DFT results

hexagonal InAl₃S₄ [P6₃mc], under biaxial strain of +3% in the (0001) plane; PET-MAD-S 1.6+D3(BJ) (machine-learned potential); elastic strain energy: 16.85 meV per atom; mean in-plane normal stress in the tension-positive convention: 3.775 GPa